Simulation summary

[r²SCAN] amorphous In-Ga-Zn oxide (In:Ga:Zn = 2:1:2), In atom (bonded to 5 O; 3.91 Å from the defect) at interstitial H (charge -1; as H on metal; nearest metals Zn at 1.7 Å, Zn at 1.7 Å, In at 2.7 Å, In at 3.2 Å and Zn at 3.4 Å) (remark: such values missed their lab check, which had only other elements; a learned potential made the glass; usually not the lowest form at this charge): ¹¹⁵In NQCC (C_Q) = 295 MHz, asymmetry parameter η of the electric field gradient tensor = 0.47